Computed values

compound & symmetry & case & method & remark & result \\
\hline
non-crystalline In-Ga oxide of metal composition In:Ga = 1:2 & - & O atom (bonded to 1 In and 2 Ga; 3.99 Å from the defect) at an O vacancy (charge +2; the missing O was bonded to 3 Ga; nearest metals Ga at 1.9 Å, Ga at 2.1 Å, Ga at 2.4 Å, Ga at 3.1 Å and In at 3.3 Å) & r²SCAN & such values missed their lab check; a learned potential made the glass & C_Q (e²qQ/h) of ¹⁷O 4.87 MHz; η (EFG) 0.41 \\
16-formula-unit rock-salt MgO supercell with 1 Ti_Mg and 1 V_Mg & - & lowest-energy configuration found, zero stress, space group I4/mmm, pseudocubic axes with a ≤ b ≤ c & r²SCAN+rVV10 & not checked against measurements & cell parameter a 4.185 Å; lattice constant b 4.185 Å; unit-cell dimension c 4.205 Å; formula unit volume V_fu 18.42 Å^3 \\
zinc-blende aluminum arsenide & #216 & Si_Al–Be_Al, ground-state configuration in each charge state & HSE06 & not checked against measurements & formation energy change ΔE_form of the defect in charge state 0 for a -1.5% hydrostatic change in cell volume -118 meV; formation energy change ΔE_form of the defect in charge state 0 for a +1.5% hydrostatic change in cell volume 112 meV; strain-induced change in formation energy of the defect in charge state 0, most favourable orientation, (001) biaxial strain of -2% -167 meV; strain-induced change in formation energy of the defect in charge state 0, most favourable orientation, (001) biaxial strain of +2% 156 meV; strain-induced shift in formation energy for the lowest-energy defect orientation, uniaxial stress along [110], -1% strain, q = 0 -41 meV; strain-induced shift in formation energy for the lowest-energy defect orientation, uniaxial stress along [110], +1% strain, q = 0 38 meV \\
hydroxylated α-Al2O3(0001), with 15.3 bridging OH per nm² & - & reaction O-H* + TiF4 → O-TiF3* + HF (first ligand exchange), in-plane supercell area of 1.37 nm² & r²SCAN+rVV10 & charges from the smooth valence density & q_Bader(reacting H) at the TS 0.69 e; q_Bader(reacting Ti) at the TS 2.43 e; q_Bader(reacting F) at the TS -0.76 e \\
ReAl6 & #63 & v_Al–O_i, aluminum vacancy on the 8e site & RPBE + defect scattering theory & not checked against measurements; only the initial slope, as a whole at.% may add far less; probably only metastable against splitting into two defects & Δρ_0,avg/c in the dilute limit 63.3 μΩ cm per at.% \\
the reaction SiIOCH(CH3)2* → SiOCH(CH3)2* + I* on Si-terminated C49-TiSi2(021) (axes a < c < b) & - & - & RPBE//rev-vdW-DF2 & the surface itself rearranges; no saddle, as the path falls straight to the products & activation energy along the proposed path, from the adsorbed reactant 0.26 eV \\
amorphous In-Ga-Zn oxide (In:Ga:Zn = 3:2:1) & - & Zn atom (bonded to 4 O; 3.09 Å from the defect) at an O vacancy (charge +2; the missing O was bonded to 1 In, 2 Ga and 1 Zn; nearest metals In at 2.3 Å, Ga at 2.3 Å, Ga at 2.4 Å, Zn at 2.9 Å and Ga at 3.0 Å) & HSE06 on r²SCAN geometries & such values missed their lab check; a learned potential made the glass & ⁶⁷Zn NQCC (C_Q) 36.1 MHz \\
one C atom on free-standing graphene with a divacancy whose 4 rim atoms are replaced by N and O in turn & - & - & r²SCAN+rVV10 & r2SCAN+rVV10 missed the one such barrier measured; only between two bound sites, not for getting free; assumes that the spin changes freely; leaving the opening costs more; changing places with one of the sheet's atoms may be far easier & E_a for sheet penetration from the landing site 1.10 eV \\
melt-quenched amorphous InGaZnO4 (quench rate 270 K/ps) & - & O atom (neighbours Ga at 1.80 Å (which has 4 O), Ga at 1.94 Å (4 O), In at 2.11 Å (5 O)), lower-energy rearrangement of defect-free quenched sample 6, with a broadening of 1 eV, photon energies calibrated to the peak measured for ZnO & r²SCAN with a full core hole & such values missed their lab check; a learned potential made the glass & leading-edge position of the O K-edge XAS at σ_abs = 0.25 Mb 532.30 eV; normalized first moment of the O K-edge XAS spectrum over 528–548 eV 538.78 eV; O K-edge XANES peak energy (peak 1 of 3) 535.2 eV; O K-edge NEXAFS peak energy (2nd peak out of 3) 539.3 eV; O K-edge photoabsorption peak location (no. 3 of 3) 544.9 eV \\
Ge4Se3S & #2 & N_S, alloy with an ordered atomic arrangement & HSE06 & - & closest nitrogen–germanium distance, charge state 0 1.87 Å; Δr(N) from the lattice site, q = 0 0.42 Å; closest nitrogen–germanium distance, charge state -1 1.92 Å; Δr(N) from the lattice site, q = -1 0.39 Å \\
alpha-quartz GeO2 & P3121 & interstitial Zr, in the lowest form on its migration path & r²SCAN & a rival form or path lies close; an unsure charge correction; not checked against measurements & trace of the relaxation volume tensor for q = +4, E_F at the VBM -7.2 Å^3; relaxation volume in charge state +4 with the Fermi level at the conduction band minimum 19.5 Å^3 \\
hexafluoroacetylacetone (enol) adsorbed on fluorinated monoclinic ZrO2(-111), with 18.0 F per nm² & - & coverage 0.75 per nm², intact & rev-vdW-DF2//r²SCAN+rVV10 & not checked against measurements; the surface is metastable, as it has a lower form; a bond of the surface opens & adsorbate binding energy E_b (more negative = stronger binding) -1.11 eV \\
amorphous HfO2 with 6.7 OH groups/nm² & - & N atom (in C4H12HfN2; bonded to 2 C and Hf, and to Hf of the surface) of the adsorbed product of the step O-H* + O-Hf(NMe2)3* → (O)2Hf(NMe2)2* + HNMe2 (earlier: Hf(NMe2)4 binds at O-H and loses NMe2 as HNMe2), coverage 0.84 × 10¹⁴ cm⁻² & r²SCAN+rVV10 & one small patch, and a learned potential made the glass; the product may have lower forms & min. N-C bond distance 1.46 Å; largest bonded N–C distance 1.47 Å; bonded N–Hf distance 2.28 Å; length of the N-Hf bond to the substrate 2.32 Å; vertical position with respect to the top non-H surface atom prior to adsorption -0.8 Å \\
gallium arsenide & #216 & O in an interstitial site at the As core of the perfect 60° dislocation, Burgers vector 1/2⟨110⟩, line along ⟨110⟩, glide plane (111), core structure: glide set, with a 5/7 ring and a single period, one defect per 16.0 Å of line & r²SCAN & this method missed its lab check in Si & dislocation binding energy of the defect with charge 0, positive if attractive 1.06 eV \\
copper & #225 & random distribution of Ti on the Cu sublattice, 5.8 defects per 100 lattice sites, static lattice, directionally averaged & PBEsol + Kubo-Greenwood & - & ρ_0 65.8 micro-ohm cm; specific residual resistivity of the defects ρ_0/c 11 μΩ cm per % of sites \\
amorphous In-Zn oxide (In:Zn = 2:1) & - & O atom (bonded to 2 In and 2 Zn; 3.80 Å from the defect) at an O vacancy (charge +2; the missing O was bonded to 3 In and 1 Zn; nearest metals In at 2.3 Å, Zn at 2.4 Å, In at 2.7 Å, In at 2.8 Å and In at 3.0 Å) & r²SCAN & such values missed their lab check; a learned potential made the glass; includes a lasting rearrangement of the glass & C_Q (e²qQ/h) of ¹⁷O 2.74 MHz; η (EFG) 0.76 \\
the reaction Ru(C2H5)Cp(CO)2* + O* → Ru(CH3CH)Cp(CO)2* + OH* on Ru(10-15) precovered with 5.9 O per nm² & - & 1.69 nm² cell & optB88-vdW//rev-vdW-DF2 & the same calculation in rev-vdW-DF2 missed its lab check on clean surfaces' barriers; the layer rearranges into a higher form than its reference, and a lower one may exist; the search may have missed a lower arrangement of the layer; the clean surface's cell may differ in width; it binds differently on the clean surface & TS energy shift, covered minus clean surface, gas-referenced 0.57 eV \\
non-crystalline In-Ga oxide of metal composition In:Ga = 1:1 & - & O atom (bonded to 2 In and 1 Ga; 2.73 Å from the defect) at interstitial H (charge -1; as a hydroxyl; nearest metals Ga at 2.4 Å, In at 2.7 Å, In at 2.8 Å, Ga at 3.0 Å and Ga at 3.1 Å) & HSE06 on r²SCAN geometries & such values missed their lab check; a learned potential made the glass; it may ionize in a larger cell; metals trap two of the electrons, and in HSE06 such forms are almost never as stable as charge +1 & C_Q (e²qQ/h) of ¹⁷O 5.84 MHz \\
clean (110) facet of NiAl & - & ordered monolayer of the thiol C12H26S (R-SH → RS* + ½ H2, R = dodecyl), molecular coverage 4.33 nm⁻², 1 per periodic cell & BEEF-vdW on rev-vdW-DF2 geometries & this kind of calculation missed its lab check; such changes were mostly too negative & work function difference (coated minus uncoated) -1.21 eV \\
amorphous In-Ga-Zn-O (In:Ga:Zn = 4:2:3) & - & 17 O atoms (those within 4 Å of the defect) at an O vacancy holding one H (charge -1; as H on metal; the missing O was bonded to 2 In and 1 Ga; nearest metals In at 1.8 Å, In at 1.8 Å, Ga at 2.1 Å, In at 3.1 Å and Ga at 3.2 Å) & r²SCAN & not checked against measurements; a learned potential made the glass; it may ionize in a larger cell; metals trap two of the electrons, and in HSE06 such forms are almost never as stable as charge +1; without the cell's charged background, about 0.2 eV higher per unit of positive charge & average defect-induced change in the initial-state O 1s binding energy of the same atoms -0.03 eV \\
amorphous In-Ga-Zn-O (In:Ga:Zn = 4:1:1) & - & 12 Ga atoms, quenched, defect-free, sample ID 6 & LAK on r²SCAN geometries & such values missed their lab check; a learned potential made the glass & site-averaged absolute value of C_Q for ⁷¹Ga (all Ga sites) 18.0 MHz; mean gallium-71 quadrupolar coupling magnitude C_Q for the 9 atoms with 4 oxygen nearest neighbours 18.8 MHz; mean gallium-71 quadrupolar coupling magnitude C_Q for the 3 atoms with 5 oxygen nearest neighbours 15.5 MHz \\
4H-silicon carbide & #186 & P_C–Be_Si, ground-state configuration in each charge state & HSE06 & the spin is unsure; not checked against measurements & (+1/0) charge transition level above the VBM at -1.5% hydrostatic volume change 0.224 eV; (+1/0) charge transition level above the VBM at +1.5% hydrostatic volume change 0.168 eV; (+1/0) charge transition level above the VBM at -2% biaxial strain in the (001) plane 0.276 eV; (+1/0) charge transition level above the VBM at -1% strain under uniaxial stress along [100], most favorable defect orientation 0.188 eV; (+1/0) charge transition level above the VBM at +1% strain under uniaxial stress along [100], most favorable defect orientation 0.177 eV \\
WSe2 & - & recoiling Se atom, 2H polytype, bonded to 3 W, 150-atom cell at 0 K, at r2SCAN+rVV10's lattice, kicked along [-0.18 -0.82 1 0.12], 50° from pointing at a bonded neighbour, on a line that passes 0.8 Å from the W atom 4.1 Å ahead, one trajectory after a recoil of 51.4 eV & r²SCAN molecular dynamics & - & instantaneous KE of the primary recoil (t = 61.3 fs) 6.59 eV; instantaneous KE of the primary recoil (t = 91.77 fs) 3.14 eV; instantaneous KE of the primary recoil (t = 139.07 fs) 0.51 eV; instantaneous KE of the primary recoil (t = 205.62 fs) 3.81 eV; instantaneous KE of the primary recoil (t = 311.57 fs) 1.44 eV; instantaneous KE of the primary recoil (t = 463.52 fs) 3.14 eV \\
tantalum & #229 & N_i diffusion & PBEsol on rescaled r²SCAN geometries & the same calculation in r2SCAN missed its lab check on diffusivities & classical energy barrier to three-dimensional migration (no ZPE) 1.51 eV; migration energy E_m for three-dimensional diffusion including r2SCAN ZPE 1.48 eV \\
HZO & #7 & v_O–Si_Hf, polar orthorhombic phase, Hf and Zr in alternate (001) planes, charge -1, spin 1/2, on the O site with 2 Hf and 1 Zr at a mean 2.11 Å, about C1 symmetry, nucleus: O with 2 Zr at 2.05 to 2.13 Å and 1 Hf at 2.09 Å, 3.04 Å from the atom with the most spin & PBEsol on HSE06 geometries & - & ¹⁷O A_iso -7.71 MHz; anisotropic part b of the ¹⁷O hyperfine interaction (A∥ = a_iso + 2b) -0.98 MHz; ¹⁷O quadrupolar coupling constant C_Q 1.34 MHz; N↑ − N↓ in the atom's Voronoi cell 0.018 electrons \\
2H-MoTe2 & P63/mmc & Be on Mo's site & r²SCAN+rVV10 & the spin is unsure & no. of unpaired e⁻ (charge -2) 2; Be local moment for q = -2 (PAW sphere) 0.02 μB \\
reaction of Hf(NH2)I3 with NH3 to form Hf(NH2)2I2 and HI in the gas phase & - & - & ωB97M-V//ωB97X-D3(BJ) & - & ratio of the Eckart tunneling-corrected to the uncorrected rate constant for the highest TS at 100 °C 1; ratio of the Eckart tunneling-corrected to the uncorrected rate constant for the highest TS at 200 °C 1; ratio of the Eckart tunneling-corrected to the uncorrected rate constant for the highest TS at 300 °C 1; ratio of the Eckart tunneling-corrected to the uncorrected rate constant for the highest TS at 400 °C 1 \\
OH adsorbed on Si-terminated IrSi(011) (axes b < a < c) precovered with 15.3 Si per nm² & - & 1.57 nm² cell & RPBE//rev-vdW-DF2 & the same calculation in rev-vdW-DF2 missed its lab check on clean surfaces; the layer is metastable & E_form using H2O gas and H2 gas as references -1.14 eV; ΔΔE_ads vs. clean surface (positive = weaker binding) -0.17 eV \\
gaseous CoCp(vtms) & - & name: (cyclopentadienyl)(vinyltrimethylsilane)cobalt & ωB97M-V//ωB97X-D3(BJ) & - & lowest-energy spin multiplicity 3 \\
reaction Cu(iPr-amd)* + H* → Cu* + HiPr-amd* on Al-terminated θ-CuAl2(001) precovered with 16.4 H per nm² & - & 1.83 nm² cell, HiPr-amd: N,N'-diisopropylacetamidine, iPr-amd: N,N'-diisopropylacetamidinate & rev-vdW-DF2 & this method missed its lab check on clean surfaces' barriers; the barrier may be too high, as the path starts above the reactants' lowest state; the surface itself rearranges; the layer rearranges into a higher form than its reference, and a lower one may exist; may include a further rebuilding of the surface; the clean surface's value is doubtful; the barrier may be too low, as DFT didn't follow the whole path; the clean surface's cell may differ in width & TS energy shift, covered minus clean surface, gas-referenced 1.06 eV \\
polar orthorhombic (Pca2_1) HfO2, Al on 3.12% of cation sites, Sc on 3.12% of cation sites, compensating O vacancies on 1.56% of O sites & - & cell and ions relaxed to zero stress, single Hf30AlScO63 SQS cell, single-domain state, 1 along the long axis, 3 along P measured from the fluorite phase & r²SCAN & not checked against measurements & d33 -2.3 pm/V; d31 -3.3 pm/V; d32 -1.4 pm/V; d15 -2.5 pm/V; d24 6.3 pm/V; d33,f (clamped film, along c) -3.68 pm/V \\
gaseous iPrNH2 & - & name: isopropylamine & G0W0@ωB97X-D3(BJ)//ωB97X-D3(BJ) & not checked against measurements & negative of the energy of occupied level 10 relative to vacuum, counted from the highest, degenerate levels grouped 22.5 eV; negative of the energy of occupied level 11 relative to vacuum, counted from the highest, degenerate levels grouped 24.2 eV; negative of the energy of occupied level 12 relative to vacuum, counted from the highest, degenerate levels grouped 27.9 eV \\